Calculated properties

Formula, Case, Theory, Remark, Isotropic ¹³⁷Ba hyperfine coupling a [MHz], Anisotropic ¹³⁷Ba hyperfine parameter b (A∥ = a + 2b) [MHz]
m-HfO2, "defect pair of a tantalum-for-hafnium substitution and a barium-for-hafnium substitution, charge 0, spin 1/2, about C1 symmetry, nucleus: Ba with 8 O at 2.41 to 3.28 Å, part of the defect, 4.42 Å from the atom with the most spin", r2SCAN on HSE06 geometries, this charge is never the stable one; the isotropic part lacks core polarization, 93.1, 30.2